Simulation summary

β-Ga2O3 [C2/m], interstitial Pd / DD-RSH-CAM (remark: further charges may be stable) / emission width at 300 K (hole capture at charge +1): 0.77 eV
Cu2SiSe3 [No. 9], Mg_Cu defect, on the 4a site, fractional coordinates 0, 0.09, 0 / hybrid DFT (HSE06) / transition level above valence band (+1/0): 1.38 eV / transition level below conduction band (+1/0): 0.01 eV
BaTeS3 [Pnma] / r²SCAN+rVV10 / volume: 28.2 Å³ per atom
V3GeC [No. 63], v_C[0] defect, C-rich growth conditions / DFT (r2SCAN) / unrelaxed formation energy: 2.29 eV / change of net moment: 0.0 μB
GaAs, Ag_Ga defect / r²SCAN with HSE06 band edges (remark: further charges may be stable) / unpaired electrons (charge -1): 1 / unpaired electrons (charge -2): 0.00
V3PN [No. 63], (130) slab, P-terminated, with V beneath / DFT (r2SCAN) / surface energy: 1.23 J/m²
KZn4P3 [No. 166], Ba_K defect / hybrid DFT (HSE06) (remark: further charges may be stable) / transition level above valence band (+1/0): 1.20 eV / transition level below conduction band (+1/0): 0.00 eV
SrBiS2F [P4/nmm], F on S's site, site 2c at 0.25 0.25 0.81, in the growth that favours it most / r²SCAN+rVV10 with HSE06 band edges (remark: further charges may be stable; By its imaginary polar vibration the perfect crystal would distort at 0 K, and these numbers are for the undistorted form) / formation energy with Fermi level in mid gap: 0.27 eV
Ag2CuAsSe4 [No. 82], (110) slab, terminated by half a layer of Se, with AgAs beneath / r²SCAN+rVV10 / work function: 5.23 eV
2H-WS2 [No. 194], V_S defect, at the allowed chemical potentials that minimize its formation energy / r²SCAN+rVV10 with HSE06 band edges / formation energy with Fermi level in mid gap: 1.92 eV
BaSm2PtO5 [No. 127], La_Ba defect / hybrid DFT (HSE06) (remark: 4f levels left out) / transition level above valence band (+1/-1): 2.89 eV / transition level below conduction band (+1/-1): 1.01 eV
Ba2Hf3O8 [No. 12], V_Ba defect / hybrid DFT (HSE06) / transition level above valence band (+4/+3): 0.37 eV / transition level below conduction band (+4/+3): 5.33 eV / transition level above valence band (+1/-2): 1.23 eV / transition level below conduction band (+1/-2): 4.47 eV